First-principles data

## ordered Cs₂Mg₀.₅Cd₀.₅Pb (No. 12)
r2SCAN results
lattice constant a: 9.067 Å
lattice constant b: 12.22 Å
lattice constant c: 6.981 Å
density: 4.647 g/cm³
mean distance to the nearest neighbour: 3.475 Å
β of the conventional cell: 90.16 °

## Mn2CoIn (F-43m), +1.2% biaxial strain in the (001) plane
PBEsol results
remark: doubtful
volume: 13.4 Å³ per atom